Calculations on InGaS3 (No. 194) with MACE-MPA-0 (machine-learned potential) yield a heat of formation of -0.5 eV/atom.
With hybrid DFT (HSE06), we obtain for Pt5SnSb (No. 123) a heat of formation of -0.5 eV/atom.
With MACE-MPA-0 (machine-learned potential), we obtain for PdNiCuSi (No. 119) a heat of formation of -0.3 eV/atom.
Calculations on RbLuTe2 (P63/mmc) with PET-MAD-S 1.6 (machine-learned potential) yield a heat of formation of -1.6 eV/atom.
With LAK, we obtain for HfMoS4 (No. 6) (remark: doubtful: it includes the strain energy of another functional's geometry) a heat of formation of -1.1 eV/atom.
Calculations on PtPdSn4 (No. 123) with SOGGA yield a heat of formation of -0.5 eV/atom.
Calculations on SrTi2Ir3 (No. 123) with vdW-DF3-opt2 yield a heat of formation of -0.7 eV/atom.
With DFT-LDA, we obtain for HfTiN2O (No. 107) a heat of formation of -2.3 eV/atom.
Calculations on VRuCuZn (F-43m) with MACE-MPA-0 (machine-learned potential) yield a heat of formation of 0.0 eV/atom.
With DFT (PBEsol), we obtain for BaMnRhP2 (No. 119) a heat of formation of -1.0 eV/atom.
With MACE-MPA-0 (machine-learned potential), we obtain for Ni3In2Sb (No. 191) a heat of formation of -0.2 eV/atom.
Calculations on Rb2CuAuO4 (No. 38) with DFT (PBEsol) yield a heat of formation of -0.9 eV/atom.
With AM05, we obtain for PbFCl-type lanthanum fluorosulfide a heat of formation of -3.2 eV/atom.
With LAK, we obtain for GeSiC2 (R3m) (remark: doubtful: it includes the strain energy of another functional's geometry) a heat of formation of 0.0 eV/atom.
Calculations on FrScTe2 (P63/mmc) with PET-MAD-S 1.6 (machine-learned potential) yield a heat of formation of -1.4 eV/atom.
Calculations on Hg3Cd3SeTe5 (No. 156) with vdW-DF2 yield a heat of formation of -0.2 eV/atom.